Simulation summary

[DFT (PBEsol)] MnFeCo (P3m1), +0.8% uniaxial strain along [11-20]: average Poisson strain = -0.151 %
[MACE-MPA-0 (machine-learned potential)] CoNiCuAl (P4mm): lowest zone-center optical phonon frequency (negative if imaginary) = 164.9 cm⁻¹
[DFT (PBEsol)] In2PSb (R3m), at 2 GPa: electronic density of states near the Fermi level (within about 0.2 eV) = 0.046 states/eV per atom
[rev-vdW-DF2] Sn8S2Se5Te (Pm): mean atomic volume = 27.3 A^3/atom